DFT results

DFT (r2SCAN) predicts that an O atom (bonded to 1 In and 2 Ga; 3.80 Å from the defect) at interstitial H (charge +1; as a hydroxyl; nearest metals Ga at 2.4 Å, In at 2.6 Å, In at 2.9 Å, In at 2.9 Å and In at 3.1 Å) in amorphous In-Ga-Zn-O (In:Ga:Zn = 3:2:1) (remark: not checked against measurements; a learned potential made the glass; includes a lasting rearrangement of the glass; without the cell's charged background, about 0.2 eV higher per unit of positive charge; with the core hole its sign may differ) has an initial-state O 1s core-level binding energy shift relative to the O average in the defect-free film of 0.16 eV and an initial-state O 1s core-level shift (CLS) from the same atom's binding energy in the pristine structure of 0.10 eV. RPBE on PBEsol geometries gives Sn solute substituting for W at the edge dislocation with Burgers vector 1/2⟨111⟩ in W in #229 (b = 1/2⟨111⟩, line direction ⟨112⟩, slip plane (110), defect spacing of 7.7 Å along the line) (remark: the same calculation in r2SCAN missed its lab check) a segregation energy to the dislocation, sign chosen so that positive means attraction of 1.64 eV. r²SCAN-D4/SMD//B3LYP-D4 gives the aqueous cleavage of the In-N bond of In(OH)2(H2O)-NH2 (a cluster model of InN) by HCl (3 further explicit waters, etchant at 1 mol/L, its parts already together, a path on which the metal first binds the new group) (remark: this method missed its lab check; includes the metal's uptake of water; the metal may hold too few waters) a relative Gibbs energy of the pre-reactive complex (25 °C, separated reactants as zero) of -48.6 kJ mol⁻¹, a relative Gibbs energy of TS1 (In-Cl formation, 25 °C, separated reactants taken as zero) of -40.0 kJ mol⁻¹, a ΔG of the intermediate vs. separated reactants (bond intact, new ligand other than H2O on the metal, 25 °C) of -73.4 kJ mol⁻¹, a ΔG of TS2 vs. separated reactants (In–N cleavage, 25 °C) of -26.0 kJ mol⁻¹ and a Gibbs free energy of the product complex relative to the separated reactants at 25 °C of -54.0 kJ mol⁻¹. hybrid DFT (HSE06) gives Fe replacing Mg in rocksalt MgO (ground-state structure at each charge state q) (remark: the supercell may bias an open shell's anisotropy; not checked against measurements) a CTL (+1/0) referenced to the valence band edge, cell volume changed hydrostatically by -1.5% of 3.012 eV, a CTL (+1/0) referenced to the valence band edge, cell volume changed hydrostatically by +1.5% of 2.968 eV, an ε(+1/0) − E_VBM at -2% (001) biaxial strain, lowest-energy orientation of 2.961 eV, an ε(+1/0) − E_VBM at +2% (001) biaxial strain, lowest-energy orientation of 2.878 eV, a defect level E(+1/0) − Ev in the most stable orientation, uniaxially stressed along [110] to -1% strain of 2.960 eV and a defect level E(+1/0) − Ev in the most stable orientation, uniaxially stressed along [110] to +1% strain of 2.923 eV. RPBE//rev-vdW-DF2 predicts that the HI adsorbate on the Co/Si-terminated CoSi2(110) facet (remark: the same calculation in rev-vdW-DF2 missed its lab check; some starts fell apart, so it may be short-lived) has a surface binding energy of the adsorbate, Eb (negative if bound) of -0.09 eV. HSE06 on r²SCAN geometries predicts that an H atom (neighbours Ga at 1.68 Å (which has 4 O), Ga at 2.00 Å (4 O); nearest O at 2.48 and 2.52 Å) at an O vacancy holding one H (charge 0; as H on metal; the missing O was bonded to 3 Ga; nearest metals Ga at 1.8 Å, Ga at 2.0 Å, Ga at 2.6 Å, Ga at 2.7 Å and Ga at 3.0 Å) in Ga2O3 with an amorphous structure (remark: not checked against measurements; a learned potential made the glass; it may ionize in a larger cell; this form is never the stable one in HSE06) has an isotropic hyperfine coupling a_iso(¹H) of 9.5 MHz, a ¹H HFCC (smallest-magnitude principal component) of 7.7 MHz, a ¹H HFCC (intermediate-magnitude principal component) of 8.7 MHz and a principal hyperfine parameter Aii of ¹H (largest in magnitude) of 12.0 MHz. r²SCAN+rVV10 gives wurtzite ZnO with 25% Sr on the cation sublattice (cell and ions relaxed to zero stress, one Zn36Sr12O48 SQS cell, single ferroelectric domain) (remark: not checked against measurements) a stiffness tensor element c11 of 131 GPa, a stiffness tensor element c12 of 86 GPa, a stiffness tensor element c13 of 83 GPa, a stiffness tensor element c33 of 145 GPa and a stiffness tensor element c44 of 24 GPa. CCSD(T)//PBE0-D3(BJ) predicts that the gas-phase reaction PMe3 + NH3 → PMe2(NH2) + CH4 (remark: not checked against measurements) has a molar enthalpy of reaction, Δ_rH_m, at 298 K of -20.0 kJ mol⁻¹. LAK on r²SCAN geometries predicts that a Ga atom (bonded to 4 O at 1.80 to 1.93 Å) (the lower in coupling of 2 such) in amorphous In-Ga-Zn oxide (In:Ga:Zn = 1:2:1) (defect-free, quenched sample 3) (remark: such values missed their lab check; a learned potential made the glass) has a nuclear quadrupole coupling constant C_Q of ⁷¹Ga of -22.1 MHz. scalar-relativistic MP2 gives a pair of neutral P and Kr atoms in vacuum (lowest-lying state found, unrestricted orbitals) (remark: unlike r2SCAN's) a 2M_S at R = 0.9 Å of 1. hybrid DFT (HSE06) gives O-vacancy defect near the interface of an amorphous Al2O3 film on amorphous InGaZn4O7 (layer: amorphous InGaZn4O7, distance from interface 1: 6.4 Å, bonded atoms: 1 Ga + 1 In + 2 Zn) (remark: one site in one model; not converged with the cell's size; a lower structure may be missing; this method missed its lab check) a defect effective U parameter centered on charge state +1 of -0.62 eV. ωB97M-V/C-PCM//B3LYP-D4 gives the aqueous cleavage of the Si-N bond of Si(NH2)3-N(SiH3)2 (a cluster model of silicon nitride) by acetic acid (plus 3 explicit H2O, etchant conc. 1 M, proceeding associatively) (remark: this method missed its lab check) a relative Gibbs energy of the pre-reactive complex (25 °C, separated reactants as zero) of 18.4 kJ mol⁻¹, a relative Gibbs energy of TS1 (Si-O formation, 25 °C, separated reactants taken as zero) of 72.9 kJ mol⁻¹, a Gibbs free energy at 25 °C of adduct intermediate Int1 referenced to the infinitely separated reactants of 26.4 kJ mol⁻¹, a ΔG‡ of TS2 (3 H transfers) measured from the separated reactants at 25 °C of 76.5 kJ mol⁻¹, a Gibbs energy ΔG of the 2nd intermediate (addition complex) relative to the infinitely separated reactants at 25 °C of -30.5 kJ mol⁻¹ and a Gibbs free energy of TS3 (Si-O bond formation) relative to the separated reactants at 25 °C of 21.9 kJ mol⁻¹. LAK on r²SCAN geometries predicts that a Zn atom (bonded to 5 O at 1.94 to 2.24 Å) in amorphous In-Ga-Zn-O (In:Ga:Zn = 2:1:3) (pristine, quenched model 2) (remark: such values missed their lab check; a learned potential made the glass; the sign means little, as η is near 1) has a ⁶⁷Zn quadrupolar coupling constant C_Q of 15.0 MHz. LAK on r²SCAN geometries gives an O atom (bonded to 3 In; 2.72 Å from the defect) at an O vacancy holding one H (charge +1; as H on metal; the missing O was bonded to 2 In and 2 Zn; nearest metals Zn at 2.2 Å, In at 2.2 Å, Zn at 2.6 Å, Zn at 2.6 Å and In at 2.7 Å) in amorphous In-Ga-Zn-O (In:Ga:Zn = 5:1:6) (remark: such values missed their lab check; a learned potential made the glass) a ¹⁷O quadrupole coupling constant (C_Q) of 3.03 MHz. DFT (r2SCAN) gives SnO2 (P42/mnm) doped on the Sn site at an atomic ratio Mo/(Mo + Sn) = 3.12% (8.6×10²⁰ cm⁻³) (periodically doped with neutral impurities, r2SCAN cell parameters from before doping, excluding SOC) (remark: not checked against measurements; dopant states pin the Fermi level, so the carrier count is an estimate) a mean energy of the lowest minority-spin Mo d level in the conduction band (above the valence band edge) of 3.71 eV, a bottom of the lowest minority-spin Mo d level in the conduction band (above the valence band edge) of 3.58 eV, a top of the lowest minority-spin Mo d level in the conduction band (above the valence band edge) of 3.87 eV, a filling of the lowest minority-spin Mo d level in the conduction band of 0.0 % and a share on Mo of the lowest minority-spin Mo d level in the conduction band of 67 %. optB86b-vdW on r²SCAN geometries gives solute Ti atoms in Mo2N in #141 (chemical-potential range limited by precipitation of the pure elements or by vacancies forming spontaneously, without other compounds as competing phases) (remark: not checked against measurements; the host's order may not be its lowest; the perfect host can distort, which makes this less sure; a lower, rearranged form of the interstitial may be missing; this route is in doubt) an equilibrium activation energy for diffusion by the interstitial mechanism, relative to its most stable site (Mo-rich limit) of 7.34 eV and an equilibrium activation energy for diffusion by the interstitial mechanism, relative to its most stable site (N-rich limit) of 7.59 eV. ωB97X-D3(BJ) gives gaseous RuCpH(CO)⁺ (doublet, cation of: carbonyl(cyclopentadienyl)hydridoruthenium) a center-to-ligand d_min(Ru–C) of 1.928 angstrom, a largest Ru–C separation between centre and ligand of 2.286 angstrom, a ruthenium–hydrogen distance (centre to ligand) of 1.578 angstrom, a C–Ru–Ct angle (Ct = cyclopentadienyl centroid) of 129 °, a θ(C–Ru–H) of 77 ° and an angle subtended at Ru by the cyclopentadienyl ring centre and the H atom of 110 °. r²SCAN+rVV10 predicts that single Mo atom on Se-deficient freestanding monolayer 1H-WSe2, two neighbouring Se atoms removed from the top surface (at the energy maximum along the penetration reaction coordinate) (remark: the top is a crossing of two electronic states) has an E_def(sheet) of 2.06 eV. r²SCAN + Landauer transport predicts that the CsCl-type RhAl(110) / 4 atomic planes of rock-salt TiN(001) / CsCl-type RhAl(110) junction (bottom-to-top order, 7:10:7 commensurate interface supercell (surface cells per layer), max. strain 1%, layer-to-layer twist of close-packed rows 9°, then 9°) (remark: this method missed its lab check on sharp joins of pure metals; an idealized interface) has an area-normalized resistance of 6.69 fΩ m², a mean electron reflectivity of 73.0 % and an areal Landauer conductance of 0.1091 ×10¹⁵ S/m². r²SCAN+rVV10 on r²SCAN geometries predicts that an added K atom in a-Al3O3N (Fermi energy at midgap) (remark: not checked against measurements; a learned potential made the glass) has an equilibrium charge state of 1 e. scalar-relativistic r²SCAN gives a pair of neutral Cl and K atoms in vacuum (minimum-energy electronic state among those found) an energy spacing of the two most stable electronic configurations identified at an interatomic distance of 0.7 Å of 0.07 eV, an energy spacing of the two most stable electronic configurations identified at an interatomic distance of 0.8 Å of 0.71 eV, an energy spacing of the two most stable electronic configurations identified at an interatomic distance of 0.9 Å of 0.10 eV, an energy spacing of the two most stable electronic configurations identified at an interatomic distance of 1 Å of 0.52 eV, an energy spacing of the two most stable electronic configurations identified at an interatomic distance of 1.1 Å of 0.26 eV and an energy spacing of the two most stable electronic configurations identified at an interatomic distance of 1.2 Å of 0.72 eV. DFT (PBEsol) gives tetragonal Hf0.5Zr0.5O2:Ti (P42/nmc, Ti at 6.25% of cations) (lattice-matched to the polar phase's (001) plane under -2% biaxial strain, own minimum-energy orientation, cation disorder from a single Hf15Zr15Ti2O64 SQS) (remark: the same calculation in r2SCAN+rVV10 missed its lab check) an energy relative to the polar orthorhombic Pca2_1 film of 39.5 meV per formula unit. a collision-limit estimate on PBE0-D3(BJ) gives the gas-phase reaction SCl → S + Cl (remark: not checked against measurements) a maximum possible log10 k∞ at 200 °C, k∞ in s⁻¹ of -17.5, a maximum possible log10 k∞ at 300 °C, k∞ in s⁻¹ of -11.8 and a maximum possible log10 k∞ at 400 °C, k∞ in s⁻¹ of -7.8. ωB97M-V/SMD//B3LYP-D4 with no outer waters gives aqueous [Co(H2PO2)(H2O)5]⁺ (octahedral, quartet, ligand bound by 1 O; ligand, in any protonation state: hypophosphite) a Wiberg bond index (WBI) for Co–O(ligand) of 0.21, a WBI_min(Co–OH2) of 0.15 and a maximum cobalt–water bond order (Wiberg) of 0.16. optB88-vdW//r²SCAN+rVV10 predicts that HfCl4 adsorbed on a full inhibitor layer of bis(dimethylamino)dimethylsilane (bound by SiMe2(NMe2)2 + H* → SiC4H12N* + C2H7N; 1.9 per nm²), less one molecule per cell, on disordered RuO2 layer on Ru(0001), with 3.8 OH per nm² (a model of ruthenium's native oxide) (supercell area of 1.57 nm²) (remark: not checked against measurements; its electronic state is in doubt; one patch of a glass that a learned potential made) has an adsorption energy for molecular (undissociated) adsorption, negative if favorable of -1.97 eV. r²SCAN+rVV10 gives one Ni atom on free-standing pristine monolayer h-BN (at the transition state for passing through) an E_def(sheet) of 9.74 eV. DFT (r2SCAN) predicts that the (20-21) twin interface in MoP (WC type) (remark: not checked against measurements) has a Griffith work of fracture to the crystal's plain, relaxed surfaces of 2.87 J/m2 and a work of separation of the perfect crystal along the grain boundary planes of 4.47 J/m2. HSE06 on r²SCAN geometries predicts that an O vacancy (charge +1; the missing O was bonded to 1 In and 2 Zn; nearest metals Zn at 1.8 Å, In at 2.0 Å, Zn at 2.3 Å, Zn at 3.4 Å and Zn at 3.5 Å) in amorphous In-Zn mixed oxide with a molar In-to-Zn ratio of 1:1 (remark: not checked against measurements; a learned potential made the glass; this form is never the stable one in HSE06) has an In, Ga and H hyperfine-induced ESR width (SD of the full spectrum about its centre) of 355.8 mT, a standard deviation σ of the entire In, Ga and H hyperfine pattern in ESR after removing the nucleus with the largest contribution of 3.7 mT and an effective fraction of the ~160-atom cell over which the spin is delocalised (participation ratio) of 0.041. RPBE-D3//r²SCAN+rVV10 gives TiBr4 adsorbed on hydroxylated monoclinic ZrO2(-111), with 4.5 bridging OH per nm² (coverage 0.75 per nm², intact) (remark: not checked against measurements; a bond of the surface opens) an adsorption energy, negative when adsorption is favourable of -2.17 eV. rev-vdW-DF2 on r²SCAN+rVV10 geometries gives one lithium atom on free-standing monolayer 1H-MoTe2 with oxygen in place of one tellurium of the upper face (remark: not checked against measurements) a through-layer migration barrier for an atom landing on the upper face, relative to its landing site of 2.82 eV and a permeation barrier through the sheet from the lower side, relative to the adsorption site where the atom lands of 2.16 eV. RPBE//rev-vdW-DF2 gives the decomposition of chemisorbed or physisorbed BBB to surface-bound B2 and B on Al/Sc-terminated Al3Sc(111) (remark: the surface itself rearranges) a reaction barrier measured from the adsorbed reactant of 0.91 eV. LDA on r²SCAN geometries gives the (0001) intrinsic stacking fault with ...ABABCBCB... stacking in GaN in #186 an electron potential energy discontinuity at the fault, positive if higher on the cation-face side of -0.087 eV.